Formula, Symmetry, System, Method, Near-EF spin polarization [%], Highest spin moment of any atom [μ_B]
1T-SiTe2, P-3m1, "Mn substituting for Si, 1 in 9", rVV10, -2.93, 2.806
RhNiCu₄(1 1 0), "P4/mmm, tetragonal", 5.4 Å film, GGA-PBEsol, -22.72, 0.425